Calculated properties

At the DFT (r2SCAN) level, ThZr5C3N3 in No. 11 shows an energy of formation of -1.43 eV per atom.

At the DFT-PBEsol level, MoC in No. 71 shows an energy of formation of -0.08 eV per atom. Experimentally, MoC (phase not stated) has a formation enthalpy of -28.5 kJ/mol (298.15 K).

According to DFT (r2SCAN), Ba3SnS5 in No. 130 has an energy of formation of -1.83 eV per atom.

According to DFT (r2SCAN), Ba3Au(PF6)8 in No. 42 has an energy of formation of -2.93 eV per atom.

At the DFT (r2SCAN) level, La6RhBi3Se2 in No. 12 shows an energy of formation of -1.48 eV per atom.

According to DFT (r2SCAN), NaSi13C12H9 in No. 1 has an energy of formation of -0.21 eV per atom.

According to DFT (r2SCAN), Al2Si34C35O in No. 6 has an energy of formation of -0.34 eV per atom.

At the DFT (r2SCAN) level, MoTc2Ge in Fm-3m shows an energy of formation of -0.10 eV per atom.

At the DFT (r2SCAN) level, TiMoGa2Ge2 in No. 22 shows an energy of formation of -0.28 eV per atom.

According to r2SCAN+rVV10, InS in No. 194 has an energy of formation of -0.69 eV per atom. Measurements on InS (Pnnm) find a formation enthalpy of -138 kJ/mol.

According to DFT (r2SCAN), Zr12Si8SeS3 in No. 11 has an energy of formation of -1.21 eV per atom.

According to DFT (r2SCAN), Rb4InHf3SbO12 in P3m1 has an energy of formation of -2.63 eV per atom.

According to DFT-PBEsol, Y2MgRh2 in No. 127 has an energy of formation of -0.63 eV per atom.

At the DFT (r2SCAN) level, Si2O3Se in No. 46 shows an energy of formation of -2.34 eV per atom.

At the r2SCAN+rVV10 level, HgBe2Te3 in No. 9 shows an energy of formation of -0.34 eV per atom.

At the r2SCAN+U+rVV10 level, CoSc2HfO6 in No. 73 shows an energy of formation of -3.36 eV per atom.